Crystal  Symmetry  Case  Method  Result
TiWCN  R3m  at 12 GPa  r2SCAN  a-axis length 3.010 Å; unit-cell edge length c 14.90 Å; ρ_calc 10.98 g/cm3; mean NN distance 2.104 Å; smallest first-neighbour distance of carbon 2.068 Å; maximum first-shell C–neighbour separation r_max 2.107 Å
MoReSe₄  -  2D sheet  PBEsol  D(E) averaged from about 0.2 eV below to about 0.2 eV above EF 0.490 states/eV per atom
hafnium diselenide (HfSe₂)  -  2D sheet  PBE  calculated bandgap 0.63 eV
Cd₃Ag₃AsP₂  P6̄  -  PET-OMAD-S (machine-learned potential)  E_f 0.10 eV per atom